Calculated properties

- bare Al(111), Ru atom (in O3Ru; bonded to 3 O, and to Al of the surface) of reacted RuO4 (split into O3Ru (on Al) and O (on Al)), coverage 0.91 per nm²: PBEsol ΔSCF on r2SCAN+rVV10 geometries (remark: not checked against measurements; other products may be lower; less sure for a transition metal in a compound) Ru 3d5/2 BE shift from Ru with 4 bonded O neighbors in RuO4 vapor (WF of the adsorbate-free surface added) -10.38 eV